Computed values

formula & case & functional & remark & result \\
\hline
amorphous InGaZnO_x (In/Ga/Zn molar ratio 3/2/1) & In atom (bonded to 5 O; 3.94 Å from the defect) at interstitial H (charge +1; as a hydroxyl; nearest metals Zn at 2.4 Å, Ga at 2.5 Å, In at 2.6 Å, In at 2.9 Å and Ga at 3.0 Å) & r2SCAN meta-GGA & such values missed their lab check, which had only other elements; a learned potential made the glass & quadrupole coupling C_Q of ¹¹⁵In 265 MHz; field-gradient asymmetry η 0.53 \\
low-density amorphous InGaZnO$_4$ (5.53 g/cm³) & In atom (bonded to 5 O; 3.38 Å from the defect) at an O vacancy (charge 0; the missing O was bonded to 1 In and 2 Ga; nearest metals Ga at 1.5 Å, In at 1.7 Å, Ga at 2.5 Å, Zn at 3.3 Å and In at 3.4 Å) & LAK on r2SCAN geometries & such values missed their lab check, which had only other elements; a learned potential made the glass & quadrupole coupling C_Q of ¹¹⁵In 297 MHz \\
amorphous oxide of In and Zn in the atomic ratio 2:1 & In atom (bonded to 4 O; 2.74 Å from the defect) at interstitial H (charge -1; as H on metal; nearest metals In at 1.8 Å, In at 2.1 Å, In at 2.7 Å, Zn at 3.1 Å and Zn at 3.4 Å) & r2SCAN meta-GGA & such values missed their lab check, which had only other elements; a learned potential made the glass; usually not the lowest form at this charge; the sign means little, as η is near 1 & quadrupole coupling C_Q of ¹¹⁵In -195 MHz; field-gradient asymmetry η 0.94 \\
amorphous InGaZnO_x (In/Ga/Zn molar ratio 4/1/1) & In atom (bonded to 5 O at 2.08 to 2.28 Å), no defects, quench #1 & LAK on r2SCAN geometries & such values missed their lab check, which had only other elements; a learned potential made the glass & quadrupole coupling C_Q of ¹¹⁵In -152 MHz \\